Simulation summary

Compound; Symmetry; Case; Functional; Result
NbCs3S4; I-43m, No. 217; -; the Bethe-Salpeter equation (on r2SCAN's bands); "total oscillator strength of the first bright excitonic transition 0.87 per nm³; singlet–triplet energy gap ΔEST 279.0 meV; oscillator strength f of the lowest-energy bright exciton, maximized over light polarization 0.9 per nm³; BSE binding energy of the lowest singlet exciton 1.329 eV; E(first bright exciton) − E(S1) 217 meV; energy of the first non-dark singlet exciton relative to the lowest singlet 217 meV"
CaN2; C2/c, No. 15; -; r2SCAN; formation energy per atom -0.63 eV atom⁻¹
AuKTe; Cmcm, No. 63; temperature: 600, doping: 20; r2SCAN; PF(best axis)/PF(polycrystal) for hole doping 2.76
LaCsO2; R3m, No. 160; -; r2SCAN; mean atomic volume 21.3 A^3/atom
CaTiGeO5; Cc; -; r2SCAN; "crystal density 4.12 g/cm³; atomisation energy per atom 5.97 eV atom⁻¹"
AlBeRe3Si4; I4mm, No. 107; -; HSE06; calculated bandgap energy 0.27 eV
Al2BeTe4; I-4, No. 82; -; G0W0 with spin-orbit coupling; calculated bandgap energy 2.73 eV
NaAs; P212121, No. 19; -; r2SCAN with independent particles and HSE06's gap; photovoltaic efficiency limit for an absorber thickness of 100 nm 21.1 %
TcLuSrH6; F-43m, No. 216; -; r2SCAN; calculated bandgap energy 2.48 eV
MoS2; P-6m2; -; r2SCAN+D4; "calculated EP at the smallest direct gap 2.78 eV; calculated offset of the absorption edge above Eg 0.45 eV"
Sn2AgLi2; I41/amd, No. 141; -; r2SCAN; mean atomic volume 21.6 A^3/atom
ScCuSe2; P3m1, No. 156; -; HSE06+D3; formation energy per atom -1.32 eV atom⁻¹